Computed values

- TbCu₂Si₂(101) slab (I4/mmm, No. 139): r2SCAN surface energy 1.71 J/m²
- Li₃CuO₂ (Ibam, No. 72): the study of doping limits (r²SCAN, against HSE06's band edges) p-type doping limit above the valence-band top -1.81 eV, n-type doping limit below the conduction-band bottom 2.39 eV